RbLi₂AsBr₆ [R-3] by r²SCAN => lowest optical phonon at the zone centre (negative if imaginary) 41.97 cm⁻¹, mean electronic relative permittivity 3.306, long-wavelength refractive index (mean over directions) 1.818, birefringence (extraordinary less ordinary index) -0.243
ScPOTeSe2 [P1] by SevenNet-l3i5 (machine-learned potential) => formation energy -1.00 eV per atom